According to PBE, B$_2$CoFe [#31] has a net moment of 0.28 μB/atom. According to PET-OMAD-S (machine-learned potential), Sn3C2Ge [P3m1] has a volume of 19.6 Å³/atom. According to MACE-MPA-0 (machine-learned potential), AlO$_4$Ta [#109] has an energy of formation of -3.07 eV/atom. At the PBEsol level, AgCl$_6$Cs$_2$Y [#225] shows a volume of 29.6 Å³/atom.